First-principles data

With DFT-PBEsol, we obtain for MgZnO2 (space group P-6m2) (-1% biaxial strain in the (0001) plane) a lattice strain Δd/d0 of the (0001) planes of 0.931 %.